r2SCAN meta-GGA predicts that Al5Ta [P6322, no. 182] has a volumetric mass density of 5.495 g/cc, an average distance from each atom to its closest neighbor of 2.780 Å, a lattice parameter a of 4.963 Å, a length of lattice vector c of 8.948 Å and an average distance from the Ta site to its 12 nearest neighbors of 2.822 Å.